DFT results

Formula  Symmetry  Theory  Remark  Energy of mixing from BaGa2SiSe6 and BaAl2SiSe6 in the P1 structure [meV/atom]
GaAlBaSiSe6  P1  r2SCAN+D3(BJ)-ATM  doubtful: it includes the strain energy of another functional's geometry  1.203